Simulation summary

| compound | space group | system | method | surface energy σ [J/m²] |
|---|---|---|---|---|
| hexagonal perovskite barium nickelate | - | (101̄0) surface plane, spin-unpolarized | r2SCAN meta-GGA | 0.69 |
| La6FeTl2 | C2/m | (110) surface, no spin | r2SCAN+rVV10 | 0.75 |